Computed values

compound & space group & system & theory & remark & Zr-91 spin-dipolar hyperfine constant A$_{dip}$ (A∥ = A$_{iso}$ + 2A_dip) [MHz] \\
\hline
monoclinic ZrO$_2$ & - & Pd$_\text{Zr}$, charge +1, spin 1/2, about C1 symmetry, nucleus: Zr with 7 O at 2.04 to 2.30 Å, 4.78 Å from the atom with the most spin & HSE & hardly checked against measurements for such a metal; a lower, rearranged state exists; the isotropic part lacks core polarization & -0.55 \\
ZrHfO$_4$ & Pc, no. 7 & La$_\text{Zr}$–N$_\text{O}$ center, polar orthorhombic phase, Hf and Zr in alternate (001) planes, charge +1, spin 1/2, on the O site with 2 Hf and 2 Zr at a mean 2.19 Å, about C1 symmetry, nucleus: Zr with 6 O at 1.97 to 2.25 Å and 1 N at 2.17 Å, 2.17 Å from the atom with the most spin & DD-PBE0 on HSE06 geometries & the isotropic part lacks core polarization & 0.36 \\